Calculations on W4Te2Se3S3 [No. 160] with r2SCAN+rVV10 yield a modulus of rigidity (G) of 34 GPa and a modulus of elasticity in tension of 82 GPa.

Calculations on Ag2Zn3ThTe2O12 [No. 142] with r2SCAN yield a modulus of rigidity (G) of 42 GPa and a modulus of elasticity in tension of 114 GPa.

Calculations on Co3Pd2O9 [P-1] with r2SCAN yield a modulus of rigidity (G) of 117 GPa and a modulus of elasticity in tension of 298 GPa.

Calculations on Al5Se8 [No. 216] with r2SCAN+rVV10 yield a modulus of rigidity (G) of 15 GPa and a modulus of elasticity in tension of 41 GPa.

Calculations on monocalcium aluminate [No. 4] with r2SCAN yield a modulus of rigidity (G) of 50 GPa and a modulus of elasticity in tension of 126 GPa.

With r2SCAN+U, we obtain for Na8Cu4Ti3SnO16 [No. 2] a modulus of rigidity (G) of 66 GPa and a modulus of elasticity in tension of 166 GPa.

With PBEsol, we obtain for MgZn3 [Pm-3m] a modulus of rigidity (G) of 25 GPa and a modulus of elasticity in tension of 67 GPa.

With r2SCAN, we obtain for 12H-Al5SiO2N5 [No. 186] a modulus of rigidity (G) of 123 GPa and a modulus of elasticity in tension of 312 GPa.

Calculations on Bi3Al5O12 [No. 230] with r2SCAN yield a modulus of rigidity (G) of 88 GPa and a modulus of elasticity in tension of 225 GPa.

Calculations on TlFeF4 [P21/m] with r2SCAN+U yield a modulus of rigidity (G) of 19 GPa and a modulus of elasticity in tension of 48 GPa.

Calculations on TlBiSe2 [P63/mmc] with r2SCAN+rVV10 yield a modulus of rigidity (G) of 20 GPa and a modulus of elasticity in tension of 52 GPa.

With r2SCAN, we obtain for CoRu [No. 51] a modulus of rigidity (G) of 131 GPa and a modulus of elasticity in tension of 334 GPa.

Calculations on V2Si2O7 [No. 2] with r2SCAN+U yield a modulus of rigidity (G) of 80 GPa and a modulus of elasticity in tension of 209 GPa.

With r2SCAN, we obtain for RbIrNbO6 [Cm] a modulus of rigidity (G) of 59 GPa and a modulus of elasticity in tension of 148 GPa.

Calculations on ilmenite-type TiSnO3 [R-3] with r2SCAN+rVV10 yield a modulus of rigidity (G) of 30 GPa and a modulus of elasticity in tension of 73 GPa.

Calculations on NbSiTe [No. 129] with r2SCAN+D4 yield a modulus of rigidity (G) of 33 GPa and a modulus of elasticity in tension of 83 GPa.

Calculations on titanium(III) oxide [No. 12] with r2SCAN yield a modulus of rigidity (G) of 97 GPa and a modulus of elasticity in tension of 248 GPa. In experiments on Ti2O3 (α-Al2O3 type, R-3c), the shear modulus is 93.92 GPa (300 K, Hill average of single-crystal constants, ultrasonic pulse).

Calculations on CsBiS2 [No. 15] with r2SCAN yield a modulus of rigidity (G) of 7 GPa and a modulus of elasticity in tension of 17 GPa.

Calculations on CsBa5Ta4Nb2O18 [No. 47] with PBEsol yield a modulus of rigidity (G) of 105 GPa and a modulus of elasticity in tension of 267 GPa.

With r2SCAN, we obtain for CoAl(BO3)2 [No. 14] a modulus of rigidity (G) of 157 GPa and a modulus of elasticity in tension of 385 GPa.

With PBEsol, we obtain for ReRuAl [No. 99] a modulus of rigidity (G) of 107 GPa and a modulus of elasticity in tension of 281 GPa.

Calculations on TaPtGa [No. 63] with r2SCAN yield a modulus of rigidity (G) of 100 GPa and a modulus of elasticity in tension of 262 GPa.

Calculations on InSn4Bi4Sb3 [No. 156] with r2SCAN+rVV10 yield a modulus of rigidity (G) of 23 GPa and a modulus of elasticity in tension of 58 GPa.

Calculations on RuOCl4 [I4] with r2SCAN+rVV10 yield a modulus of rigidity (G) of 7 GPa and a modulus of elasticity in tension of 17 GPa.